rev-vdW-DF2 predicts that the reaction Mo(C6H6)(CO)3* + O* → Mo(CO)3* + cyclo[CH(O)CHCHCHCHCH]* on Mo(110) precovered with 9.1 O per nm² (A = 1.75 nm²) (remark: this method missed its lab check on clean surfaces' barriers; the path's real top is probably higher; only an estimate, as no saddle converged) has an E$_a$ relative to separately adsorbed reactants of 4.39 eV.
r²SCAN with semicore states predicts that a Ga atom (bonded to 4 O at 1.82 to 1.88 Å) (the lower in coupling of 2 such) in amorphous oxide of Ga and Zn in the atomic ratio 1:1 (quenched sample no. 3, free of defects) (remark: such values missed their lab check; a learned potential made the glass; the sign means little, as η is near 1) has a ⁷¹Ga NMR quadrupolar coupling parameter C_Q of -13.4 MHz.
DFT-LDA predicts that HfO$_2$ (polar orthorhombic Pca2₁) doped with Sc on 6.25% of the cation sublattice and charge-balanced by vacancies on 1.56% of O sites ((111)-oriented film at -2% epitaxial strain, biaxial, one Hf$_{30}$Sc$_2$O$_{63}$ special quasirandom structure, uniform switching through the Pbcm phase, oxygen ions passing through the cation planes) (remark: the same calculation in r2SCAN+rVV10 missed its lab check; real films switch at far lower fields) has an E$_c$ (intrinsic, max. path slope, forward) of 20.2 MV/cm and an intrinsic E$_c$ from the steepest slope of the path (backward) of 21.6 MV/cm.
rev-vdW-DF2//r²SCAN+rVV10 gives the reaction AlMe3 → AlMe2* + Me* (dissociative adsorption) on unpassivated Nb(110) surface (surface supercell of 1.23 nm²) (remark: r2SCAN+rVV10 missed its lab check on barriers) a surface reaction barrier from the adsorbed reactant, E$_{act}$ of 0.07 eV, a transition state energy with respect to the isolated reactants of -1.84 eV and a ΔE‡_rev of 0.50 eV.
rev-vdW-DF2 gives an ordered monolayer of the phosphonic acid C4H11O3P (R-PO(OH)2 → RPO3* + H2, R = butyl) on bare Au(111) (3.92 molecules per nm², 2 per cell) (remark: this kind of calculation missed its lab check; such tilts were far too large; without the herringbone reconstruction) a mean chain tilt from the substrate normal of 47.5 degrees.
ωB97M-V/SMD//B3LYP-D4 predicts that the aqueous cleavage of the Si-N bond of SiF3-N(SiH3)2 (a cluster model of silicon nitride) by water (2 further explicit waters, in pure water, associative path) (remark: this method missed its lab check; ωB97M-V's Si-N barriers are far below those from measured etch rates) has a ΔG‡(25 °C, largest rise from reactants or any earlier minimum) of 40.9 kJ/mol and a log10 of the reaction rate per bond in 1/s from the Eyring equation for pure water at 25 °C of 5.6.
r²SCAN+rVV10//rev-vdW-DF2 predicts that Si$_3$H$_8$* → SiH$_3$SiH$_2$SiH$_2$* + H* on O-precovered, Si-terminated Mo$_3$Si(110) (17.0 O/nm²) (A = 1.35 nm²) (remark: the same calculation in rev-vdW-DF2 missed its lab check on clean surfaces' barriers; the layer has a lower arrangement that the search missed; the surface itself rearranges; counts from the reactant's rearranged layer; the top may be too high, as its layer is in a higher form than the reactant's; the search may have missed a lower arrangement of the layer; may include a further rebuilding of the surface; a lower path, on which other bonds change too, may exist) has a TS energy vs. gas-phase reactant of 0.53 eV.
HSE06 hybrid DFT predicts that an oxygen vacancy in zircon (ZrSiO$_4$) (overall spin moment 1 μB when the defect charge is +1, 0 μB when it is 0) (remark: one charge is never the lowest (negative U); such energies were too low in their lab check) has a classical (Franck-Condon) emission energy for radiative electron capture at charge +1 of 2.04 eV, a vertical excitation energy from the defect level to the CBM, initial charge state 0 of 4.81 eV, an E$_{em}$ for hole capture at q = 0 (vertical, if radiative) of 1.65 eV and an optical ionization energy (vertical) for hole detrapping from charge +1 of 4.42 eV.
HSE06 ΔSCF gives an O atom (bonded to 2 Si at 1.67 Å with an angle of 158°; 1.3 Å from the defect's centre; 0.4 Å into the Si0.75Ge0.25 from the Si0.75Ge0.25/SiO2 interface at the channel's upper face) at a Si vacancy (charge -1; spin moment 1 μB; 1.7 Å into the Si0.75Ge0.25 from the Si0.75Ge0.25/SiO2 interface at the channel's upper face) in a stack of HfO2/SiO2 on Si0.75Ge0.25(001) strained to Si (remark: atoms' shifts narrowly missed their lab check; one small model of the interface; the alloy is an ordered stand-in; the mean of any spin-split line; atoms move off their sites; includes this model's interface dipole) an O 1s binding energy shift with respect to the average peak position within the amorphous SiO$_2$ on top of the channel without the defect of -1.43 eV.
DD-PBE0 on HSE06 geometries gives a defect pair of a tantalum atom occupying a zirconium lattice site and a scandium atom occupying a zirconium lattice site in monoclinic zirconium(IV) oxide (charge +1, spin 1/2, about C1 symmetry, nucleus: Sc with 7 O at 2.06 to 2.27 Å, part of the defect, 2.14 Å from the atom with the most spin) (remark: transition-metal guests' couplings missed their lab check) a Fermi contact hyperfine coupling of ⁴⁵Sc of -13.1 MHz and an axial ⁴⁵Sc HFC parameter b (A$_∥$ = A$_{iso}$ + 2b) of 0.40 MHz.
transition-state theory on rev-vdW-DF2//r²SCAN+rVV10 predicts that the reaction O-H* + FeCp2 → O-Fe(C5H5)* + CpH (first ligand exchange) on α-cristobalite SiO$_2$(101) with single silanols (one OH per surface Si) at 4.9 per nm² (surface supercell of 1.63 nm²) (remark: r2SCAN+rVV10 missed its lab check on barriers; a higher saddle may lie on the way; a spin crossing wasn't calculated; a structure isn't fully relaxed; its electronic state is in doubt; the path was followed in a higher electronic state) has a log10 of the rate coefficient in s⁻¹ for crossing the barrier out of the adsorbed state at 100 °C of -18.7, a log10 of the rate coefficient in s⁻¹ for crossing the barrier out of the adsorbed state at 200 °C of -11.9, a log10 of the rate coefficient in s⁻¹ for crossing the barrier out of the adsorbed state at 300 °C of -7.5 and a log10 of the rate coefficient in s⁻¹ for crossing the barrier out of the adsorbed state at 400 °C of -4.4.
optB88-vdW//rev-vdW-DF2 predicts that Si$_2$Cl$_6$* → SiCl$_2$SiCl$_3$* + Cl* on the Si-terminated C54 TiSi$_2$(111) surface with 8.8 Cl/nm² preadsorbed (A = 1.36 nm²) (remark: the same calculation in rev-vdW-DF2 missed its lab check on clean surfaces' barriers; the layer has a lower arrangement that the search missed; the surface itself rearranges; counts from the reactant's rearranged layer; the search may have missed a lower arrangement of the layer; may include a further rebuilding of the surface; it binds differently on the clean surface) has a ΔE$_{TS}$ relative to the clean surface (gas-phase reference for both) of 1.45 eV.